Calculated properties

monoclinic GeSiN2O(001) (P21, No. 4), 19.3 Å film / PBEsol / surface energy per unit area: 1.6 J m-2
Ga2Al3 (Immm), (010) surface, 10.3 Å film / PET-OMAD-S (machine-learned potential) / surface energy per unit area: 0.8 J m-2
monoclinic ordered In0.5Ga0.5Sb(010) (Cm, No. 8), 5.7 Å film / PET-OMat-S (machine-learned potential) / surface energy per unit area: 0.2 J m-2
hexagonal ScTlS2(11-20) (P63/mmc, No. 194), 7.5 Å film / LDA (remark: doubtful: it includes the strain energy of another functional's geometry) / surface energy per unit area: 0.7 J m-2
Ti2Co4AgAl (Cmmm), (100) surface, 12.1 Å film / PET-OMat-S (machine-learned potential) / surface energy per unit area: 2.1 J m-2
trigonal PdInSn(11-20) (P3m1, No. 156), 8.6 Å film / r²SCAN (remark: doubtful: it includes the strain energy of another functional's geometry) / surface energy per unit area: 0.7 J m-2
cubic MoSi(001) (P213, No. 198), 9.8 Å film / PBEsol (remark: doubtful: it includes the strain energy of another functional's geometry) / surface energy per unit area: 2.5 J m-2
monoclinic niobium diphosphide(100) (C2/m, No. 12), 15.4 Å film / rev-vdW-DF2 / surface energy per unit area: 2.5 J m-2